## bare C54-TiSi2(001), surface Ti atom (bonded to 7 Si, and to O of the adsorbate; 0.1 Å above the adsorbate-free surface's top heavy atom; one of 2 alike) beside intact adsorbed RuO4, coverage 0.64 per nm²
RPBE ΔSCF on r2SCAN+rVV10 geometries results
remark: its lab check passed, but had no case like this; the thin slab distorts; the surface is metastable, as it has a lower form; partly dissociated, with a bond stretched by over 18%; at best metastable, as a reacted form is lower; a bond of the surface opens
Ti 2p3/2 chemical shift referenced to the substrate's own Ti 2p3/2 line: 0.75 eV

## clean TiN(100) surface, surface Ti atom (bonded to 5 N, and to Cl of the adsorbate; 0.1 Å below the adsorbate-free surface's top heavy atom; one of 3 alike) beside the adsorbed product of the step HfCl4 → HfCl3* + Cl*, areal coverage of 0.86 per square nanometer
r2SCAN ΔSCF on r2SCAN+rVV10 geometries results
remark: its lab check passed, but had no case like this; the program warned about the relaxation's electronic state; the product may have lower forms
Ti 2p3/2 chemical shift referenced to the substrate's own Ti 2p3/2 line: 0.01 eV
Ti 2p3/2 initial-state shift vs. the substrate line: 0.08 eV
Ti 2p3/2 final-state shift vs. the substrate line: -0.07 eV